DFT results

amorphous InGaZnO4 of low density (4.75 g/cm³), Zn atom (bonded to 3 O; to 4 O without the defect; 2.24 Å from the defect) at an O vacancy (charge 0; the missing O was bonded to 1 In, 1 Ga and 1 Zn; nearest metals Ga at 1.5 Å, In at 1.9 Å, Zn at 2.2 Å, Ga at 3.3 Å and Ga at 3.4 Å) | r2SCAN meta-GGA (remark: not checked against measurements; a learned potential made the glass; with the core hole its sign may differ) | Zn 1s XPS binding energy shift (initial-state approximation) referenced to the mean of all Zn sites in the defect-free film: 0.51 eV | defect-induced initial-state shift in the Zn 1s binding energy of the same atom: 1.07 eV
a 5-layer stack of WSe2 in AbA CaC BcB CaC AcA stacking, sites lettered from the bottom, anions in capitals | r²SCAN+rVV10 (remark: not checked against measurements) | ⟨φ⟩_2 − ⟨φ⟩_1 (layer averages of the electrostatic potential at the atoms, numbered from the lowest layer): 54.5 mV | electron transfer into layer 2 from the underlying layer 1: -1.49 ×10¹² cm⁻² | ⟨φ⟩_3 − ⟨φ⟩_2 (layer averages of the electrostatic potential at the atoms, numbered from the lowest layer): 47.9 mV | electron transfer into layer 3 from the underlying layer 2: -1.46 ×10¹² cm⁻² | ⟨φ⟩_4 − ⟨φ⟩_3 (layer averages of the electrostatic potential at the atoms, numbered from the lowest layer): -47.4 mV | electron transfer into layer 4 from the underlying layer 3: 1.46 ×10¹² cm⁻²
Zn(N(CH3)2) adsorbed on W(110) | rev-vdW-DF2 (remark: this method missed its lab check) | formation energy relative to Zn(s), CH4(g), NH3(g) and H2(g): 0.56 eV
cubic nickel monoaluminide (NiAl) in Pm-3m, no. 221, complex of one Ni atom on an Al site and one Al vacancy | RPBE + transition-state theory with r²SCAN vibrations (remark: the same calculation in r2SCAN missed its lab check on diffusion in compounds; its lowest form is Ni vacancy plus 2 × Ni on Al's site) | log10 of the defect diffusion coefficient in cm²/s at 300 °C: -18.0
the reaction CH3NC(CH3)NCH* → CH3CNCH3* + HCN* on Ru(10-11) | harmonic transition-state theory on RPBE//rev-vdW-DF2 | log10 of the forward rate coefficient in s⁻¹ at 200 °C: 4.3 | log10 of the forward rate coefficient in s⁻¹ at 300 °C: 5.7 | log10 of the forward rate coefficient in s⁻¹ at 400 °C: 6.8 | log10 of the backward rate constant in site⁻¹ s⁻¹ at 300 °C and unit coverages: 3.1
dissociative electron attachment to gas-phase ClO3 yielding O⁻ and ClO2 | r²SCAN-D4//ωB97X-D3(BJ) (remark: not checked against measurements) | minimum energy thermochemically required for the reaction at 0 K: 0.36 eV
clean NiSi(010) slab (Miller indices referred to the Pnma cell with b shortest), surface Ni atom (bonded to H and 4 Si; 0.1 Å above the adsorbate-free surface's top heavy atom) beside reacted SiH2I2 (split into SiH2 (on Ni and Si), I (on Ni) and I (on Si)), coverage 0.89 × 10¹⁴ cm⁻² | RPBE ΔSCF on r²SCAN+rVV10 geometries (remark: its lab check passed, but had no case like this; the thin slab distorts; the surface is metastable, as it has a lower form; other products may be lower) | EB(Ni 2p3/2) − EB(substrate Ni 2p3/2): -0.73 eV
Al2Y in Fd-3m, jump of one host Y atom into a neighboring Y vacancy, 3.4 Å jump with fractional vector -0.25, 0.25, 0.25 | RPBE + a wind-force scattering model (remark: the same calculation in r2SCAN missed its lab check; its sign is often wrong in transition metals) | electron-wind coefficient K = Z*_wind ρ for current along the jump (negative for a push along the electron flow): -312 μΩ·cm
w-aluminum nitride, Al self-interstitial (Al_i), charge 0, spin 1/2, about Cs symmetry, nucleus: Al with 3 N at 1.85 to 2.00 Å and 6 Al at 2.30 to 2.57 Å, part of the defect, 2.3 Å from the atom with the most spin | HSE06 hybrid DFT | ²⁷Al CQ: -23.5 MHz | electric field gradient asymmetry parameter: 0.72 | net unpaired spin inside the atomic Voronoi polyhedron: 0.165 electrons | s contribution to the site's PAW-sphere spin magnetisation: -0.002 electrons | p contribution to the site's PAW-sphere spin magnetisation: 0.038 electrons | d-projected spin magnetization within the atom's PAW sphere: 0.028 electrons
c-silicon, Pt at a substitutional site adjacent to interstitial F (Pt_Si–F_i), charge 0, spin 1/2, about Cs symmetry, nucleus: Si with 4 Si at 2.36 Å, 5.93 Å from the atom with the most spin, mean of 2 alike | PBEsol on HSE06 geometries (remark: not a gapped ground state in this method; sensitive to the k-mesh) | net unpaired spin inside the atomic Voronoi polyhedron: 0.026 electrons
reaction SnCl2(NH2)(g) + e⁻ → SnCl(NH2)⁺(g) + Cl(g) + 2e⁻ | r²SCAN-D4//ωB97X-D3(BJ) (remark: not checked against measurements) | minimum energy thermochemically required for the reaction at 0 K: 11.07 eV
alpha-quartz silica, Ga-on-Si substitution (GaSi), overall spin moment 2 μB when the defect charge is +1, 1 μB when it is 0, metastable arrangement when it is 0 | HISS + one-dimensional multiphonon theory with HSE06 coupling (remark: from an extrapolated curve; such values missed their lab check badly, and real capture can be far faster) | σp (direct multiphonon, 300 K, q = 0): 6.6e-16 cm²
orthorhombic LaOs2B2 in Fddd, no. 70, structure optimized with r2SCAN, axes chosen so that c > b > a | r²SCAN + Boltzmann transport with a constant mean free path (remark: this method missed its lab check; the mean Hall coefficient's sign depends on the scattering that is assumed; the bands' parts of the mean Hall coefficient nearly cancel, so unequal scattering could change even its sign; so anisotropic that a polycrystal's value can lie far from the mean) | ordinary low-field Hall coefficient RH for B ∥ a at 295 K (negative for electrons): -1.31 ×10⁻¹⁰ m³/C | weak-field ordinary Hall coefficient at 295 K with the magnetic field along the b axis: 1.19 ×10⁻¹⁰ m³/C | ordinary Hall resistivity per unit field ρH/B at 295 K for weak B along c (negative for electron-like conduction): 3.27 ×10⁻¹⁰ m³/C | low-field ordinary Hall constant at 295 K, averaged over field directions (positive if hole-like): 1.05 ×10⁻¹⁰ m³/C
single Co adatom on 3% biaxially tensile-strained Cu(100) | r²SCAN+rVV10 | nearest Cu neighbor distance in the transition-state geometry of the most favorable hop: 2.30 angstrom | height h at the TS of the most favorable hop, above the top atom of the clean surface: 1.74 angstrom | Bader charge at the transition state of the lowest-barrier hop: 0.16 e | adatom local spin magnetic moment, magnitude, by Hirshfeld analysis at the saddle of the minimum-barrier hop: 2.15 μB
wurtzite AlN(0001) film sandwiched between Ti-terminated TiN(111) electrodes under short-circuit conditions, sharp-interface monodomain model, 8 cation planes, TiN (NaCl prototype, Fm-3m) strained to the film's in-plane cell | RPBE on r²SCAN+rVV10 geometries (remark: the same calculation in r2SCAN+rVV10 missed its lab check; sensitive to spin; includes any change in the interface's bonding) | ΔφBn on switching P from pointing toward the electrode to pointing away from it: -0.32 eV
tetragonal titanium aluminide (TiAl) in P4/mmm, no. 123, oxygen trapped by the titanium vacancy, O with 2 Al and 3 Ti neighbors, including Ti vacancy formation, chemical potentials from gaseous O2 for O and the pure element for Ti | RPBE on rescaled r²SCAN geometries (remark: not checked against measurements; run without spin, though r2SCAN would give the crystal moments) | solution energy E_sol excluding zero-point energy: -1.68 eV | solution energy E_sol with r²SCAN ZPE: -1.65 eV
monoclinic arsenic telluride, Si-on-Te substitution (SiTe), Wyckoff letter i, multiplicity 4, bonded to 3 As, mean bond length 2.82 Å | DD-RSH-CAM (remark: a lower state may be missing; spin-orbit coupling matters here, and is left out; this method missed its lab check) | transition level ε(0/2-) measured from the VBM: 0.17 eV | transition level ε(0/2-) measured down from the CBM: 0.44 eV
HF2⁻-mediated Al–N bond breaking with NH4⁺ participation in the AlN model compound Al(OH)2(H2O)-NHAl(OH)2(H2O) in water, with 3 extra waters treated explicitly, 1 mol L⁻¹ preassembled etchant, metal first coordinates the incoming group | ωB97M-V/SMD//B3LYP-D4 (remark: this method missed its lab check; includes the metal's uptake of water; the metal may hold too few waters; forms with a further bridge, which can be much lower, were left out) | ΔG of the product complex vs. separated reactants (25 °C): -101.5 kJ/mol
beta-silicon nitride in P6_3/m, no. 176, Pd-on-Si substitution (PdSi), ground-state configuration in each charge state | HSE06 hybrid DFT (remark: the spin is unsure; the supercell may bias an open shell's anisotropy; not checked against measurements) | slope of defect formation energy vs. (001) biaxial tensile strain, charge state -1, Fermi level at VBM: -265 meV/% | strain sensitivity of the defect formation energy under [100] uniaxial tensile stress, signed minimum over orientations (q = -1, Fermi level at VBM): -121 meV/% | max. dE_f/dε over orientations (uniaxial stress ∥ [100], tensile ε > 0, q = -1, EF = E_VBM): -35 meV/%
orthorhombic Pca2_1 Hf0.5Zr0.5O2 with Y and Ge on 12.5% and 6.25% of the cation sites and compensating V_O on 3.12% of the O sites, zero external stress, random alloy modelled by one Hf13Zr13Y4Ge2O62 SQS | HSE06 hybrid DFT (remark: not checked against measurements) | a-axis lattice parameter: 5.256 angstrom | b-axis length: 5.089 angstrom | cell length c: 5.118 angstrom
reaction Mo(CH2CHCH2)Cp(CO)2* → Mo(CH2CHCH2)(CO)2* + (Cp)* on Mo(110) precovered with 4.6 H per nm², 1.75 nm² surface supercell | harmonic transition-state theory on r²SCAN+rVV10//rev-vdW-DF2 (remark: the same calculation in rev-vdW-DF2 missed its lab check on clean surfaces' barriers; may be too fast, as any rise to the separated fragments isn't counted; DFT didn't follow the whole path) | common logarithm of the reaction probability per surface collision from the gas phase at 300 °C, layer blocking not included: 0.0
monoclinic CuAl in C2/m, no. 12, stoichiometric compound, cell setting with β = 125° | RPBE + transition-state theory with r²SCAN vibrations (remark: the same calculation in r2SCAN missed its lab check on diffusion in compounds; leaves out a mechanism that could be faster; a lower path may exist) | Ea of Al net-transport diffusivity (not tracer) at 300 °C, ∥ c: 1.71 eV | base-10 logarithm of the net-transport diffusion coefficient of aluminum along [001], as distinct from its tracer value, in cm²/s at 100 °C: -23.2 | base-10 logarithm of the net-transport diffusion coefficient of aluminum along [001], as distinct from its tracer value, in cm²/s at 300 °C: -15.3 | base-10 logarithm of the net-transport diffusion coefficient of aluminum along [001], as distinct from its tracer value, in cm²/s at 400 °C: -13.0
MoOI4 on Si-terminated Mo5Si3(110) | rev-vdW-DF2 (remark: this method missed its lab check on binding energies; some starts fell apart, so it may be short-lived) | ΔG_ads (harmonic approximation, 200 °C, 10 Pa): -3.03 eV | ΔG_ads (harmonic approximation, 300 °C, 10 Pa): -2.72 eV | ΔG_ads (harmonic approximation, 400 °C, 10 Pa): -2.42 eV
clean Ge(100)-p(2×2) with buckled dimers, one impact of a neutral 25 eV Ar atom, incident along the normal, on a line that passes 0.78 Å from Ge 3.0 Å below the top and 1.28 Å from Ge 4.4 Å below the top, slab at 0 K, depths below the host's highest atom, negative above it | r²SCAN molecular dynamics (remark: one trajectory, not a mean) | depth of the impinging particle after 39.1 fs of simulation time: 1.59 angstrom | depth of the impinging particle after 40.9 fs of simulation time: 1.70 angstrom | depth of the impinging particle after 58.5 fs of simulation time: 2.16 angstrom | depth of the impinging particle after 102.2 fs of simulation time: 0.85 angstrom | depth of the impinging particle after 138.3 fs of simulation time: -0.93 angstrom | depth of the impinging particle after 161.5 fs of simulation time: -2.12 angstrom